At the RPBE on r²SCAN+rVV10 geometries level, one Ni atom on free-standing monolayer GaSe with one Se vacancy in the upper face (remark: not checked against measurements) shows an activation energy for penetration of the sheet from its lowest-energy site of 2.33 eV.
According to PBEsol on r²SCAN+rVV10 geometries, an isolated slab with 5 metal-atom layers built from bulk ferroelectric Pca21 HfO$_{2}$ in the (111) orientation (polarized along c, with Cl⁻ and H⁺ adsorbed on the positive and negative surfaces respectively, each at a coverage of 1 per 45 Å²) (remark: not checked against measurements) has a γ$_{surf}$ (mean of both faces, relative to the crystal and free HCl at 0 K) of 0.9 J/m2, an excess energy over the bulk monoclinic (P21/c) polymorph and free HCl molecules at 0 K of 326.4 meV per cation, a parent bulk phase energy with the monoclinic (P21/c) bulk set to zero of 60.0 meV per cation and a reaction energy ΔE per +/− charge pair deposited on the surfaces of the adsorbate-free slab, with HCl as reactant (negative if downhill) of -2.645 eV.
At the transition-state theory on r²SCAN+rVV10 (no better than guessing on published processes) level, the initial uptake of bis(ethylcyclopentadienyl)ruthenium after the inhibitor ethanol (100 Pa; a layer with a one-molecule gap in each cell wherever it stays) on bare Mo(110) vs. methylated a-SiO$_{2}$ as a SiOCH model (2.8 nm⁻² Si-CH$_{3}$, 1.4 nm⁻² OH) (precursor supplied at 10 Pa) (remark: this method missed its lab check on sticking probabilities; first steps on ideal surfaces, not a film's selectivity; one patch of a glass that a learned potential made; the slab may have a lower form; this approach missed its lab check on selectivity; uptake on Mo(110) is rough; uptake on SiOCH is rough) shows a base-10 logarithm of the uptake rate on Mo(110) relative to SiOCH at 250 °C of 10.7 and a base-10 logarithm of the uptake rate on Mo(110) relative to SiOCH at 350 °C of 8.1.
At the RPBE on r²SCAN geometries level, Au-site Ir at the energy barrier top for 1/6[11$\bar{2}$] shear on (111) in Au (Fm$\bar{3}$m) (remark: not checked against measurements) shows a segregation energy at the site closest to the fault plane (negative = bound) of 0.103 eV and a segregation energy at the lowest-energy site near the fault (negative = bound) of 0.007 eV.
At the RPBE on rescaled r²SCAN geometries level, a free-standing (111) slab, 1.27 nm thick, of CoSi (P2$_{1}$3) (asymmetric slab of 20 atomic layers, Co-terminated top surface cut 0.71 Å above the next Si layer, T = 300 K, transport along [10$\bar{1}$]) (remark: not checked against measurements; functionals differ widely on its moments) shows a ballistic-limit G/W (chemical potential shift Δμ = -0.2 eV) of 2.53 G₀/nm, a ballistic-limit G/W (chemical potential shift Δμ = -0.1 eV) of 2.19 G₀/nm, a ballistic-limit G/W (chemical potential shift Δμ = +0.1 eV) of 3.44 G₀/nm and a ballistic-limit G/W (chemical potential shift Δμ = +0.2 eV) of 2.74 G₀/nm.
According to PBE0-D3(BJ)//ωB97X-D3(BJ), gaseous AsO (name: arsenic monoxide) (remark: not checked against measurements) has a vertical IE of 8.57 eV, an adiabatic ionization potential of 8.49 eV, an electron affinity at the fixed neutral geometry of 1.30 eV, an AEA of 1.42 eV and an anion VDE of 1.50 eV.
According to RPBE on r²SCAN geometries, a Ta dopant on an Al site in NiAl (Pm$\bar{3}$m) (remark: not checked against measurements) has an E$_{sol}$(Ta), μ_Ta = E$_{bulk}$(Ta), μ_Al = E$_{bulk}$(Al) of 1.21 eV.
At the LC-ωPBE-D3(BJ)/SMD//B3LYP-D4 level, the aqueous reaction Si(OCH3)3(CH=CH2) + H2O → Si(OH)(OCH3)2(CH=CH2) + CH3OH (undissociated species, c = 1 mol/L, pure H2O as implicit solvent only) (remark: checked against only a few measurements) shows a reaction Gibbs energy Δ$_{r}$G at 25 °C of -8.6 kJ mol⁻¹.
According to r2SCAN, an O atom (bonded to 2 In, 1 Ga and 1 Zn; 3.81 Å from the defect) at an O vacancy (charge 0; the missing O was bonded to 3 In and 1 Zn; nearest metals Zn at 1.8 Å, In at 2.1 Å, In at 2.6 Å, In at 2.7 Å and Ga at 3.1 Å) in amorphous multicomponent oxide with In, Ga and Zn cations in a mole ratio of 4:2:3 (remark: not checked against measurements; a learned potential made the glass; with the core hole its sign may differ) has an initial-state contribution to the O 1s binding energy shift from the average over O atoms in the defect-free film of 0.59 eV and an initial-state O 1s core-level shift (CLS) from the same atom's binding energy in the pristine structure of -0.09 eV.
At the ωB97M-V without VV10//ωB97X-D3(BJ) level, gaseous BrF2 (name: bromine difluoride) shows an electric dipole moment of 0.90 D.
According to PBEsol at r²SCAN's lattice, a complex of H at an interstitial site and an As dopant on a Si site in low quartz (SiO$_{2}$) (charge state 0, C1 symmetry) has a bond length r(H–O) in the defect centre of 0.990 Å and a H...O separation between the hydrogen of the defect and the closest acceptor it points towards of 1.666 Å.
At the PBEsol level, C36 Laves phase TiCr$_{2}$ (r2SCAN lattice parameters and atomic positions) shows a mean Fermi velocity v$_{F}$ of 3.42 ×10⁵ m/s.